Calculations on MgCrAs2 (P-3m1) with r²SCAN yield a cell volume per atom of 18 Å3/atom.
With r²SCAN, we obtain for half-Heusler TiFeSb a volumetric mass density of 6.94 g/cm^3, a signed distance to the hull of all other phases (positive above) of 22 meV/atom, a cohesive energy of 4.32 eV atom⁻¹ and a Fermi-level density of states of 0.40 per eV per atom.